First-principles data

24R-SiC, N_C (site 5 of 8), 12.5% N; GFN1-xTB (tight binding); computed largest spacing between adjacent energy levels near the Fermi level: 1.550 eV; computed HOMO-LUMO energy gap ΔE_HL: 0.000 eV; vs experiment: undoped SiC (24R, R3m): band gap = 2.73 eV (indirect, exciton energy gap (exciton binding energy not added), low temperature, optical absorption and luminescence)
β-Si3N4, Ce_Si, 1 in 12; GGA-PBEsol; computed largest spacing between adjacent energy levels near the Fermi level: 1.184 eV; computed HOMO-LUMO energy gap ΔE_HL: 1.184 eV; vs experiment: undoped Si3N4 (amorphous): band gap = 5.0 eV (298 K)
ordered W0.75Mo0.25Se1.75Te0.25 (space group Cm); r2SCAN0; computed largest spacing between adjacent energy levels near the Fermi level: 2.099 eV; computed HOMO-LUMO energy gap ΔE_HL: 2.099 eV
ordered In0.5Al0.5Sb (space group P-4m2), neutral V_In, 32-atom cell; LDA; computed largest spacing between adjacent energy levels near the Fermi level: 0.302 eV; computed HOMO-LUMO energy gap ΔE_HL: 0.000 eV
Al2PAs (space group P3m1), C substituting for P (site 3 of 3), 1 in 12; r2SCAN+D3(BJ); computed largest spacing between adjacent energy levels near the Fermi level: 1.560 eV; computed HOMO-LUMO energy gap ΔE_HL: 0.000 eV
ordered LiTa0.5Nb0.5O3 (space group R3), neutral V_Li (site 2 of 2), 40-atom cell; GGA-PBEsol; computed largest spacing between adjacent energy levels near the Fermi level: 4.080 eV; computed HOMO-LUMO energy gap ΔE_HL: 0.000 eV
InGaZnO4 (space group R3m), neutral O vacancy (next to 1 Ga and 3 Zn), 28-atom cell; HSE06@PBE; computed largest spacing between adjacent energy levels near the Fermi level: 1.393 eV; computed HOMO-LUMO energy gap ΔE_HL: 1.393 eV; vs experiment: undoped InGaZnO4 (R-3m): band gap = 3.5 eV (single crystal)
ordered Ge1.5Si1.5N4 (space group C2); TPSS; computed largest spacing between adjacent energy levels near the Fermi level: 2.933 eV; computed HOMO-LUMO energy gap ΔE_HL: 2.933 eV